| Crystal | Space group | Method | Remark | Alloy formation enthalpy from the P21/m parent compounds ZrSe2 and TiSe2 [meV per atom] |
|---|---|---|---|---|
| TiZr3Se8 | Cm | AM05 | doubtful: it includes the strain energy of another functional's geometry | 9.725 |
| ZrTiSe4 | P-1 | r2SCAN | doubtful: the cell and its end members may not have kept one structure | 21.52 |